DFT results

## chalcopyrite-type zinc tin phosphide
r2SCAN+rVV10 results
lattice contribution to the thermal conductivity at 300 K, maximized over direction (Boltzmann equation, r2SCAN functional): 41.13 W/(m·K)
gain in phonon thermal conductivity at 300 K on removing isotope scattering (r2SCAN with a dispersion correction): 15.21 %

## MgPdF6 (R-3)
r2SCAN results
lattice contribution to the thermal conductivity at 300 K, maximized over direction (Boltzmann equation, r2SCAN functional): 12.97 W/(m·K)

## antiperovskite Ca3SnO (Pm-3m)
r2SCAN results
lattice contribution to the thermal conductivity at 300 K, maximized over direction (Boltzmann equation, r2SCAN functional): 6.84 W/(m·K)

## ZnSc2S4 thiospinel
r2SCAN+rVV10 results
lattice contribution to the thermal conductivity at 300 K, maximized over direction (Boltzmann equation, r2SCAN functional): 9.62 W/(m·K)

## Cs2Pt3Se4 (cesium platinum selenide) (No. 69)
r2SCAN results
lattice contribution to the thermal conductivity at 300 K, maximized over direction (Boltzmann equation, r2SCAN functional): 2.74 W/(m·K)

## B8O (Cm)
r2SCAN results
lattice contribution to the thermal conductivity at 300 K, maximized over direction (Boltzmann equation, r2SCAN functional): 132.96 W/(m·K)

## Ga2GeS (No. 122)
r2SCAN results
lattice contribution to the thermal conductivity at 300 K, maximized over direction (Boltzmann equation, r2SCAN functional): 9.36 W/(m·K)
r2SCAN isotope effect P = (κ_pure − κ_nat)/κ_nat on the lattice thermal conductivity at 300 K: 1.76 %

## Zn2SiTe4 (I-42m)
r2SCAN results
lattice contribution to the thermal conductivity at 300 K, maximized over direction (Boltzmann equation, r2SCAN functional): 6.94 W/(m·K)

## half-Heusler hafnium nickel tin
r2SCAN results
lattice contribution to the thermal conductivity at 300 K, maximized over direction (Boltzmann equation, r2SCAN functional): 19.05 W/(m·K)

## RhAs2 (rhodium diarsenide) (No. 14)
r2SCAN results
lattice contribution to the thermal conductivity at 300 K, maximized over direction (Boltzmann equation, r2SCAN functional): 30.58 W/(m·K)

## Ag2HgSiTe4 (I-4)
r2SCAN+rVV10 results
lattice contribution to the thermal conductivity at 300 K, maximized over direction (Boltzmann equation, r2SCAN functional): 0.38 W/(m·K)

## MgBe2Te3 (magnesium beryllium telluride) (No. 36), temperature: 300
r2SCAN+rVV10 results
lattice contribution to the thermal conductivity at 300 K, maximized over direction (Boltzmann equation, r2SCAN functional): 18.48 W/(m·K)
κL (avg., isotopically pure, 300 K, r2SCAN-BTE): 20.13 W/(m·K)
relative weight of four-phonon processes in the scattering of heat-conducting phonons at 300 K (r2SCAN Boltzmann transport): 11.6 %
phonon mean free path at 50% cumulative lattice thermal conductivity at 300 K (BTE, r2SCAN): 121.4 nm
κph,a (300 K, r2SCAN BTE): 15.38 W/(m·K)
component of the lattice thermal conductivity tensor along b at 300 K (DFT-r2SCAN, BTE): 17.10 W/(m·K)